## hexagonal AuAg₂Ga in No. 187
AM05 results
mean atomic volume: 16.7 Å^3/atom